Computed values

* Sc2O3 [R-3]: evGW@r2SCAN calculated minimum vertical band gap 7.644 eV [experiment: Sc2O3 (Ia-3): band gap = 5.7 eV]
* KRb3Ag4Se4 [I4mm]: r2SCAN+D3(BJ)+SOC calculated minimum vertical band gap 0.857 eV
* RbKLi₂S₂ [P4mm]: DD-r2SCANH calculated minimum vertical band gap 5.096 eV
* ZnSiN2 [I-42d]: DFT (LDA) calculated minimum vertical band gap 3.406 eV
* SrNbOsGa [F-43m]: DFT-HSE06 calculated minimum vertical band gap 1.104 eV
* GaAl₂BSb₄ [Amm2]: AK13 calculated minimum vertical band gap 0.235 eV
* NaYRuH₆ [F-43m]: DFT-HSE06 calculated minimum vertical band gap 4.009 eV, shear modulus (VRH average) 49.63 GPa, E_Hill 120.9 GPa, elastic stiffness constant C11 141.0 GPa, elastic stiffness constant C12 36.81 GPa, elastic stiffness constant C44 48.06 GPa
* lutetium pyrogermanate [C2/m], in the unit cell of Lu₂Si₂O₇: DFT-HSE06 calculated minimum vertical band gap 5.995 eV
* K₂NaIrH₆ [Fm-3m]: TPSS calculated minimum vertical band gap 2.764 eV
* Li2SnGeTe4 [Fmm2]: SCAN+rVV10 (remark: doubtful: the gap is so narrow that the bands may be crossed or inverted) calculated minimum vertical band gap 0.510 eV
* Zn3SeTe2 [Imm2]: MS2 calculated minimum vertical band gap 1.340 eV
* Ag₂BrCl [Cmmm], in the unit cell of Na₂BrCl: DFT-HSE06 calculated minimum vertical band gap 2.746 eV
* MgZn₄Se₂Te₃ [R3m], +2% strain along [1-100], no Poisson relaxation: r2SCAN+SOC calculated minimum vertical band gap 0.806 eV
* RbSrCO3F [P-6m2], +2% biaxial strain in the (10-10) plane: M06-SX calculated minimum vertical band gap 6.096 eV
* SrAsH [R3m]: DFT-r2SCAN calculated minimum vertical band gap 1.988 eV
* Sc2YGaN4 [C2/m]: vdW-DF3-opt2 calculated minimum vertical band gap 1.150 eV
* silver cadmium iodide [I-42m], ε_biax = -2.4% in the (100) plane: DFT-HSE06 calculated minimum vertical band gap 2.926 eV, strain energy 2.125 meV per atom, mean in-plane stress σ∥ (positive = tensile) -0.365 GPa
* CdZn7Se2Te6 [Pmm2], +0.8% biaxial strain in the (010) plane: HSEsol calculated minimum vertical band gap 1.714 eV